Calculated properties

Bi$_{3}$Ni(101) (Pnma), non-spin-polarized by r2SCAN+rVV10 → work function 3.81 eV